formula; case; functional; remark; ALD window lower temperature limit, 50–400 °C scan [°C]
Ru(acac)2(CO)2/O3/H2 thermal ALD process for Ru on Ru(10-11); doses: 10 Pa for 2 s then 100 Pa for 10 s then 100 Pa for 10 s, with 5 s purges, acac: acetylacetonate; a mean-field microkinetic model on rev-vdW-DF2 (worse than guessing on published processes); "this model missed its lab check; the precursor already loosens a ligand as it lands; the model has no sink for the precursor's carbon, so any that stays limits growth; saturation is unsure, as dense layers rebuild the surface; the precursor may go on decomposing, so the real window may end far lower; the film may be impure"; 50
W(C6H6)2/H2O2 thermal ALD process for W on W(110); doses: 10 Pa for 2 s then 100 Pa for 10 s, with 5 s purges; a mean-field microkinetic model on rev-vdW-DF2 (worse than guessing on published processes); "this model missed its lab check; the model has no sink for the precursor's carbon, so any that stays limits growth; saturation is unsure, as dense layers rebuild the surface; rests on which adsorbates are assumed to crowd each other; the precursor may go on decomposing, so the real window may end far lower; the film may be impure"; 400
thermal ALD of PtSi on Si-terminated PtSi(011) (axes b < a < c) from Pt(CH2CHCH2)2, then SiH3N(CH3)2; doses: 10 Pa for 2 s then 100 Pa for 10 s, with 5 s purges; a mean-field microkinetic model on rev-vdW-DF2 (worse than guessing on published processes); "this model missed its lab check; growth from the precursor alone may be false; the model has no sink for the precursor's carbon, so any that stays limits growth; saturation is unsure, as dense layers rebuild the surface"; 100
thermal Ni ALD on Ni(111) with CpNiNO dosed before H2O; doses: 10 Pa for 2 s then 100 Pa for 10 s, with 5 s purges; a mean-field microkinetic model on rev-vdW-DF2 (worse than guessing on published processes); "this model missed its lab check; may miss an oxide, with no Hubbard U; the model has no sink for the precursor's carbon, so any that stays limits growth; rests on which adsorbates are assumed to crowd each other; the precursor may go on decomposing, so the real window may end far lower; the film may be impure"; 300
AB-type thermal ALD of CoSi2 (A = Co(TMEDA)Cl2, B = SiH3Cl) on the Co,Si-terminated CoSi2(110) surface; doses: 10 Pa for 2 s then 100 Pa for 10 s, with 5 s purges, tmeda: tetramethylethylenediamine; a mean-field microkinetic model on optB88-vdW//rev-vdW-DF2 (worse than guessing on published processes); "this model missed its lab check; growth from the precursor alone may be false; the model has no sink for the precursor's carbon, so any that stays limits growth; some by-products' volatility is assumed; a dose's limit may be the assumed depth at some temperatures"; 225